With r2SCAN+rVV10//rev-vdW-DF2, we obtain for the dissociation step *CNCO → *CN + *CO on the (10-15) facet of Ru (remark: the same calculation in rev-vdW-DF2 missed its lab check; no saddle was found on the path) an energy of the highest point on the proposed path relative to the adsorbed reactant of 0.00 eV.